compound & symmetry & case & functional & geometry-optimised interlayer separation (layers 1 and 2 from the top) [angstrom] & geometry-optimised interlayer separation (layers 2 and 3 from the top) [angstrom] & geometry-optimised interlayer separation (layers 3 and 4 from the top) [angstrom] \\
\hline
Os$_{2}$Al$_{3}$ & #139 & freestanding 2.2 nm (110) film, 10-layer slab & DFT-r2SCAN & 2.204 & 2.187 & 2.197 \\